When cubic WXe₂Cl₆ (Fm3̄m) is calculated with hybrid DFT (HSE06), the calculated band gap is 2.70 eV.